With r²SCAN+rVV10, we obtain for C28H26Si2 [#2] an E_form of 0.0 eV/atom.

Calculations on LiNdSn [#186] with r2SCAN yield an E_form of -0.8 eV/atom.